First-principles data

Crystal; Symmetry; Functional; Result
BiMg2O4; Fd-3m; HSE06, harmonic; "zero-point energy by HSE06 61.5 meV per atom; lowest phonon among the waves that double the cell (negative if imaginary) by HSE06 67 cm⁻¹; highest phonon by HSE06 636 cm⁻¹"
Al2AsP; P-4m2; harmonic phonons in HSE06 (as a correction to r2SCAN's); "zero-point energy by HSE06 51.1 meV per atom; top of the phonon spectrum by HSE06 466 cm⁻¹"